Calculated properties

NbWReS6, two-dimensional structure by GLLB-SC => me* 1.05 mₑ